First-principles data

We ran PBEsol on GaHf11N12 (No. 160) and found that its ΔH_f is -1.72 eV/atom.